Simulation summary

Q: What does TASK give for interstitial O near the interface of amorphous SiO2 on amorphous InGaZnO4 (model 2) (6.3 Å into the amorphous InGaZnO4 from interface 2, bonded to 1 Ga + 1 In + 1 Zn at charge +2, bonded to 1 Ga + 1 In + 1 Zn at charge -2) (remark: one site in one model; shallow levels aren't counted; the defect moves or rebonds away from this site; its depth differs with its charge)?
A: The lowest-formation-energy charge state with the Fermi level at the valence band edge of amorphous InGaZnO₄ is 1 e and the stable charge state at the CBM of amorphous InGaZnO₄ is -2 e.